DFT results

## (0001) surface of α-quartz SiO₂ bearing 9.7 geminal silanols per nm², band of the bend of OH bonded to Si (mixed with the rock of CH3 bonded to Si; the lower in wavenumber of 2 such; one mode per cell) at the reacting site after the step O-H* + SiMe3(NMe2) → O-SiMe3* + HNMe2, cell area 1.4 nm²
GGA-PBEsol results
remark: not checked against measurements; the product may have lower forms
infrared intensity (per cell, field normal to the surface): 8.4 km/mol

## hydroxylated α-Al₂O₃(0001) (15.3 bridging OH/nm²), band of the O-H stretch of hydrogen-bonded OH bonded to two Al (2 modes per cell) at the reacting site before the step O-H* + (O)2MoF4* → (O)3MoF3* + HF (earlier: MoF6 binds at O-H and loses F as HF, then the grafted group loses F as HF to another O-H), cell area 1.4 nm²
r2SCAN+rVV10 results
remark: not checked against measurements
infrared intensity (per cell, field normal to the surface): 50 km/mol

## adsorbate-free Mo(110), band of the bend of CH bonded to two C and two Mo (mixed with the C-C stretch of CH bonded to two C and Mo; the highest in wavenumber of 7 such; one mode per cell) at the reacting site before the step C5H5* + H* → CpH (earlier: CpH dissociates at a bond to H), cell area 1.1 nm²
rev-vdW-DF2 results
remark: not checked against measurements
infrared intensity (per cell, field normal to the surface): 0.0 km/mol

## β-Si3N4(0001) with 6.0 NH2 and 6.0 NH per nm², band of the antisymmetric N-H stretch of NH2 bonded to Mo (mixed with the antisymmetric N-H stretch of weakly hydrogen-bonded NH2 bonded to Si; one mode per cell) at the reacting site after the step N-MoF5* + NH3 → N-MoF4(NH2)* + HF (earlier: MoF6 binds at N-H and loses F as HF; one surface proton had also moved), 1.5 nm² cell
GGA-PBEsol results
remark: not checked against measurements; the product may have lower forms; rough, from few k-points
infrared intensity (per cell, summed over both in-plane directions): 17 km/mol

## clean Si(001)-2×1, band of the Si-H stretch of SiH bonded to three Si (one mode per cell) at the reacting site after the step Ge2H6(g) → Ge2H5* + H* (at neighbouring atoms of two dimers in one row (bare Si and bare Ge)), 2.4 nm² cell
rev-vdW-DF2 results
remark: not checked against measurements; the product may have lower forms
infrared intensity (per cell, field normal to the surface): 11 km/mol

## bare Cu(111), band of the bend of CH bonded to two C and Ru (mixed with the C-C stretch of CH bonded to two C and Ru; the 4th highest in wavenumber of 6 such; 2 modes per cell) at the reacting site after the step RuCp2 → Ru(C5H5)* + C5H5*, 0.9 nm² cell
GGA-PBEsol results
remark: not checked against measurements; the product may have lower forms
infrared intensity (per cell, field normal to the surface): 0.7 km/mol

## hydroxylated (001)-oriented monoclinic HfO₂ surface with 7.6 × 10¹⁴ bridging OH/cm², band of the symmetric Mo-O stretch of O bonded to two Hf and Mo (one mode per cell) at the reacting site after the step O-H* + O-MoO2Cl* → (O)2MoO2* + HCl (earlier: MoO2Cl2 binds at O-H and loses Cl as HCl), cell area 1.1 nm²
GGA-PBEsol results
remark: not checked against measurements; the product may have lower forms
infrared intensity (per cell, field normal to the surface): 28 km/mol

## bare Ru(0001), band of the antisymmetric C-H stretch of CH3 bonded to N (2 modes per cell) at the reacting site before the step NMe2* → MeN=CH2* + H* (earlier: NMe2 is adsorbed alone), 1.0 nm² cell
r2SCAN+rVV10 results
remark: not checked against measurements
infrared intensity (per cell, field normal to the surface): 0.0 km/mol